an O vacancy near the interface of SiO$_{2}$ on relaxed Si$_{0.5}$Ge$_{0.5}$(001) (z = 3.1 Å into a-SiO$_{2}$ (z = 0 at interface 1), bonding neighbors: 2 Si) was studied in DFT-HSE06 (remark: one site in one model; one charge is only metastable; this method missed its lab check), where its Fermi level position above the Si$_{0.5}$Ge$_{0.5}$ VBM where the stable charge state changes between +1 and 0 equals -2.61 eV, its E$_{CBM}$(Si$_{0.5}$Ge$_{0.5}$) − ε(+1/0) equals 3.54 eV, its thermodynamic charge-state transition energy (+1/0) measured from the valence band top of amorphous SiO$_{2}$ equals 1.66 eV and its CTL (+1/0) depth below the a-SiO$_{2}$ CBM equals 5.82 eV.